With r2SCAN+SOC, we obtain for the (10-10) surface of HfPo in P63/mmc (12.8 Å film) an electronic density of states near the Fermi level (within about 0.2 eV) of 0.265 states/eV per atom.

Calculations on a thin film exposing the (10-10) face of Ca2YGa6 (~13 Å slab cut parallel to {11-20} of the hexagonal parent structure, with Sr occupying the outermost Ca sites) with DFT-LDA yield an electronic density of states near the Fermi level (within about 0.2 eV) of 0.565 states/eV per atom.

Calculations on the (10-10) surface of Hf3Ti3Ge2Si in P-62m (12.1 Å film) with DFT (PBEsol) yield an electronic density of states near the Fermi level (within about 0.2 eV) of 0.903 states/eV per atom.

Calculations on Sr2Pd4P3(100) surface in I-4m2, tetragonal (6.3 Å slab) with HISS yield an electronic density of states near the Fermi level (within about 0.2 eV) of 0.307 states/eV per atom.

With DFT (PBEsol), we obtain for a thin film exposing the (001) face of RuFeIr3 (≈10-Å-thick layer with the outermost Ir substituted by Pd, indices in the ordered crystal's lattice basis) an electronic density of states near the Fermi level (within about 0.2 eV) of 1.252 states/eV per atom, a spin polarization P close to the Fermi level of 7.98 % and a largest local magnetic moment (spin contribution) of 2.025 μ_B.

Calculations on FePt3Ga(010) surface in C2/c, monoclinic (14.5 Å slab) with HSEsol yield an electronic density of states near the Fermi level (within about 0.2 eV) of 0.349 states/eV per atom, a spin polarization P close to the Fermi level of -24.80 % and a largest local magnetic moment (spin contribution) of 3.681 μ_B.

With HSE06 hybrid DFT, we obtain for Pt2Cu(001) surface in Pnma, orthorhombic (8.1 Å slab) an electronic density of states near the Fermi level (within about 0.2 eV) of 0.575 states/eV per atom.

With HISS, we obtain for ScHfRhCo(110) surface in F-43m, cubic (11.2 Å slab) an electronic density of states near the Fermi level (within about 0.2 eV) of 0.386 states/eV per atom, a spin polarization P close to the Fermi level of 16.13 % and a largest local magnetic moment (spin contribution) of 1.764 μ_B.

With mBEEF, we obtain for Ru2PtCuAl2(010) surface in Cmmm, orthorhombic (12.6 Å slab) an electronic density of states near the Fermi level (within about 0.2 eV) of 0.824 states/eV per atom.

With DFT (PBEsol), we obtain for the (001) surface of ZrTaO4 in P21/c (7.9 Å film) an electronic density of states near the Fermi level (within about 0.2 eV) of 0.396 states/eV per atom.

Calculations on the (100) surface of Pd4Au5 in I4/mmm (8.5 Å film) with DFT-LDA yield an electronic density of states near the Fermi level (within about 0.2 eV) of 0.852 states/eV per atom.

With DFT (PBEsol), we obtain for Sr2AgGa(010) surface in Amm2, orthorhombic (6.8 Å slab) an electronic density of states near the Fermi level (within about 0.2 eV) of 0.858 states/eV per atom.

Calculations on Ti2CrIr(110) surface in Fm-3m, cubic (6.4 Å slab) with r2SCAN meta-GGA yield an electronic density of states near the Fermi level (within about 0.2 eV) of 0.759 states/eV per atom, a spin polarization P close to the Fermi level of -19.79 % and a largest local magnetic moment (spin contribution) of 3.637 μ_B.

Calculations on SrIr2CuGa4 in R-3m, rhombohedral with DFT (PBEsol) yield an electronic density of states near the Fermi level (within about 0.2 eV) of 0.465 states/eV per atom, an arithmetic mean of the Voigt and Reuss shear moduli of 28.70 GPa, a modulus of elasticity (Hill average) of 77.84 GPa, an elastic stiffness constant C11 of 194.0 GPa, an elastic stiffness constant C12 of 104.1 GPa and an elastic stiffness constant C13 of 45.72 GPa.

Calculations on Ca2PtAs2(110) surface in C2/m, monoclinic (7.9 Å slab) with HSE06 hybrid DFT yield an electronic density of states near the Fermi level (within about 0.2 eV) of 0.370 states/eV per atom.

With DFT-LDA, we obtain for the (101) surface of RhCo2 in P4/nmm (10.0 Å film) an electronic density of states near the Fermi level (within about 0.2 eV) of 1.505 states/eV per atom, a spin polarization P close to the Fermi level of -26.98 % and a largest local magnetic moment (spin contribution) of 1.832 μ_B.

Calculations on Ca2Zn3(100) surface in Immm, orthorhombic (8.8 Å slab) with HSE06 hybrid DFT yield an electronic density of states near the Fermi level (within about 0.2 eV) of 0.505 states/eV per atom.

With HSE06 hybrid DFT, we obtain for LaNiCuSi2 in I-4m2, tetragonal an electronic density of states near the Fermi level (within about 0.2 eV) of 0.325 states/eV per atom.

Calculations on Hf4NiAl(101) surface in P4/mcc, tetragonal (8.1 Å slab) with r2SCAN+rVV10 yield an electronic density of states near the Fermi level (within about 0.2 eV) of 0.981 states/eV per atom.

Calculations on LaNi2Si2(100) surface in P4/nmm, tetragonal (8.1 Å slab) with r2SCAN meta-GGA yield an electronic density of states near the Fermi level (within about 0.2 eV) of 0.401 states/eV per atom.

With DFT (PBEsol), we obtain for CoPt4Ni(101) surface in P4/mmm, tetragonal (10.5 Å slab) an electronic density of states near the Fermi level (within about 0.2 eV) of 1.325 states/eV per atom, a spin polarization P close to the Fermi level of -47.02 % and a largest local magnetic moment (spin contribution) of 2.107 μ_B.

Calculations on YSc4(110) surface in I4/mmm, tetragonal (7.0 Å slab) with rMS-RPBEl yield an electronic density of states near the Fermi level (within about 0.2 eV) of 2.248 states/eV per atom.

With DFT-LDA, we obtain for Ru2AuAl3 in P4/mmm, tetragonal an electronic density of states near the Fermi level (within about 0.2 eV) of 0.241 states/eV per atom.

With MGGAC, we obtain for CsCo2P2(100) surface in I4/mmm, tetragonal (7.3 Å slab) an electronic density of states near the Fermi level (within about 0.2 eV) of 0.332 states/eV per atom, a spin polarization P close to the Fermi level of -16.31 % and a largest local magnetic moment (spin contribution) of 1.377 μ_B.